Q: What does PBEsol (partly with r2SCAN force constants) + T-matrix and Boltzmann transport give for a vacancy on Si's site in β-Si3N4 in P63/m (charge -4, no free-carrier scattering, 1e20 defects/cm³, averaged over directions) (remark: the same calculation in r2SCAN missed its lab check on dopants that give free carriers; the defect's scattering is probably a little low; this method makes the pure crystal's conductivity far too high; a defect's relative effect may be much too large; a lower structure may have been missed; this charge state may not be the stable one)?
A: The reduction of the lattice thermal conductivity at 300 K is 60 %.

Q: What does r2SCAN + T-matrix and Boltzmann transport give for a Mg atom occupying a Ga lattice site in gallium nitride (GaN) (q = -1, defect density 1×10²⁰ cm⁻³, without phonon-carrier scattering, orientational average) (remark: this method missed its lab check on dopants that give free carriers; the defect's scattering is probably a little low)?
A: The reduction of the lattice thermal conductivity at 300 K is 31 % and the added thermal resistivity at 300 K is 1.9 m K/kW.

Task: estimate the PBEsol (partly with r2SCAN force constants) + T-matrix and Boltzmann transport result for substitutional Ti in germanium (Ge) (neutral, defect concentration 1 × 10²⁰ cm⁻³) (remark: the same calculation in r2SCAN missed its lab check; from a small supercell, whose images affect the defect strongly; the host's gap nearly or wholly closes in this functional).
Answer: reduction of the lattice thermal conductivity at 300 K 49 % and added thermal resistivity at 300 K 19 m K/kW

Q: What does r2SCAN + T-matrix and Boltzmann transport give for a Na atom occupying an In lattice site in rhombohedral indium gallium zinc oxide (ZnInGaO4) in R3m (ordered approximant, 1e20 defects/cc, each with charge -2, excl. free-carrier scattering, directional avg.) (remark: this method missed its lab check on dopants that give free carriers; the defect's scattering is probably a little low; the change in the bonds probably reaches beyond the atoms calculated; the real, disordered material conducts heat much less well; probably a little high, from the phonon mesh)?
A: The reduction of the lattice thermal conductivity at 300 K is 15 % and the added thermal resistivity at 300 K is 7.1 m K/kW.

Q: What does r2SCAN + T-matrix and Boltzmann transport give for an interstitial Al atom in zinc-blende boron phosphide (N_defect = 1e20 cm^-3, charge state +3, free-carrier scattering omitted) (remark: this method missed its lab check on dopants that give free carriers)?
A: The reduction of the lattice thermal conductivity at 300 K is 49 % and the added thermal resistivity at 300 K is 2.0 m K/kW.

Task: estimate the r2SCAN + T-matrix and Boltzmann transport result for a Cr atom occupying a B lattice site in zinc-blende boron arsenide (defect conc. 1E20/cm3, q = +1, 2 unpaired e⁻, excl. free-carrier scattering) (remark: this method missed its lab check on dopants that give free carriers; leaves out scattering by the defect's spin or reorientation).
Answer: reduction of the lattice thermal conductivity at 300 K 91 % and added thermal resistivity at 300 K 7.2 m K/kW

Task: estimate the HSE06 (partly with r2SCAN force constants) + T-matrix and Boltzmann transport result for an interstitial H atom in indium nitride (InN) (q = +1, defect density 1×10²⁰ cm⁻³, without phonon-carrier scattering, orientational average) (remark: the same calculation in r2SCAN missed its lab check on dopants that give free carriers; the defect's scattering is probably a little low; from a small supercell, whose images affect the defect strongly; rough, as an atom is too loosely held to be harmonic).
Answer: reduction of the lattice thermal conductivity at 300 K 48 % and added thermal resistivity at 300 K 7.0 m K/kW

Q: What does r2SCAN + T-matrix and Boltzmann transport give for a Ni atom occupying a C lattice site in 4H-silicon carbide in P6_3mc (4H, C(k) site, neutral charge state, defect concentration 1×10²⁰ cm⁻³, directionally averaged) (remark: this method missed its lab check)?
A: The reduction of the lattice thermal conductivity at 300 K is 72 % and the added thermal resistivity at 300 K is 5.9 m K/kW.

Task: estimate the HSE06 (partly with r2SCAN force constants) + T-matrix and Boltzmann transport result for a Ta atom occupying a Ga lattice site in α-gallium oxide in R-3c (q = +2, defect density 1×10²⁰ cm⁻³, without phonon-carrier scattering, orientational average) (remark: the same calculation in r2SCAN missed its lab check on dopants that give free carriers; the defect's scattering is probably a little low).
Answer: reduction of the lattice thermal conductivity at 300 K 18 % and added thermal resistivity at 300 K 15 m K/kW

Task: estimate the PBEsol (partly with r2SCAN force constants) + T-matrix and Boltzmann transport result for a Ga atom occupying an In lattice site in bixbyite indium oxide (S6 site of the In sublattice, no net charge, 1x10^20 defects per cm^3) (remark: the same calculation in r2SCAN missed its lab check).
Answer: reduction of the lattice thermal conductivity at 300 K 2.8 % and added thermal resistivity at 300 K 2.3 m K/kW

Task: estimate the HSE06 (partly with r2SCAN force constants) + T-matrix and Boltzmann transport result for substitutional Ru in silicon (Si) (neutral, defect concentration 1 × 10²⁰ cm⁻³) (remark: the same calculation in r2SCAN missed its lab check; from a small supercell, whose images affect the defect strongly).
Answer: reduction of the lattice thermal conductivity at 300 K 52 % and added thermal resistivity at 300 K 6.3 m K/kW

Task: estimate the r2SCAN + T-matrix and Boltzmann transport result for an interstitial Fe atom in c-boron nitride (N_defect = 1e20 cm^-3, charge state +2, free-carrier scattering omitted) (remark: this method missed its lab check on dopants that give free carriers; the defect's scattering is probably a little low; rough, as a distortion around the defect is nearly unstable).
Answer: reduction of the lattice thermal conductivity at 300 K 75 % and added thermal resistivity at 300 K 3.7 m K/kW

Q: What does PBEsol (partly with r2SCAN force constants) + T-matrix and Boltzmann transport give for La on Ga's site in zinc-blende GaP in F-43m (neutral, 1e20 defects/cm³) (remark: the same calculation in r2SCAN missed its lab check; from a small supercell, whose images affect the defect strongly; rough, as an atom is too loosely held to be harmonic)?
A: The reduction of the lattice thermal conductivity at 300 K is 74 % and the added thermal resistivity at 300 K is 29 m K/kW.

Task: estimate the HSE06 (partly with r2SCAN force constants) + T-matrix and Boltzmann transport result for a vacant Hf lattice site in monoclinic hafnium oxide in P2_1/c (q = -4, defect density 1×10²⁰ cm⁻³, without phonon-carrier scattering, orientational average) (remark: the same calculation in r2SCAN missed its lab check on dopants that give free carriers; the defect's scattering is probably a little low; the change in the bonds probably reaches beyond the atoms calculated; the host's anharmonic force constants fit less well than usual; a lower structure may have been missed; this charge state may not be the stable one).
Answer: reduction of the lattice thermal conductivity at 300 K 35 % and added thermal resistivity at 300 K 41 m K/kW

Task: estimate the PBEsol (partly with r2SCAN force constants) + T-matrix and Boltzmann transport result for Sb on C's site in C in Fd-3m (charge +1, no free-carrier scattering, 1e20 defects/cm³) (remark: the same calculation in r2SCAN missed its lab check on dopants that give free carriers; from a small supercell, whose images affect the defect strongly).
Answer: reduction of the lattice thermal conductivity at 300 K 80 % and added thermal resistivity at 300 K 1.7 m K/kW

Q: What does r2SCAN + T-matrix and Boltzmann transport give for interstitial Mg in zinc-blende AlAs in F-43m (charge +2, no free-carrier scattering, 1e20 defects/cm³) (remark: this method missed its lab check on dopants that give free carriers; the defect's scattering is probably a little low)?
A: The reduction of the lattice thermal conductivity at 300 K is 48 % and the added thermal resistivity at 300 K is 9.2 m K/kW.